| formula | space group | case | theory | remark | result | experiment |
|---|---|---|---|---|---|---|
| HfHgLaP3 | P21/m, No. 11 | - | r²SCAN | - | density of states within about 0.4 eV of the Fermi energy 0.181 states/eV per atom | - |
| Ti2VHfN4 | Pmmm, No. 47 | - | HSE06 | doubtful: it includes the strain energy of another functional's geometry | ΔH_f -1.6 eV atom⁻¹ | - |
| Mg2AuGa3 | Pmm2 | - | HSE06 | - | ΔH_f -0.3 eV atom⁻¹ | - |
| CrNb7 | Cmmm, No. 65 | - | GGA-PBEsol | - | Debye temperature from elastic wave velocities 206.6 K | - |
| Sn3Si7 | I-4m2 | +1.5% uniaxial strain along [110] | r²SCAN | - | strain energy 1.585 meV atom⁻¹; uniaxial tensile stress (negative in compression) 1.444 GPa | - |
| Zr3ScAu4 | I4mm | - | HSE06 | - | cell volume per atom 20 Å3/atom | - |
| wurtzite BAs | P63mc, No. 186 | - | HSE06+BSE | - | real part of the complex refractive index at 589 nm with excitonic effects 3.300 | BAs (zincblende, F-43m): refractive index = 3.29 (298 K) |
| MgHfN2 | R-3m | at 5 GPa | r²SCAN | - | cell volume per atom 11 Å3/atom | - |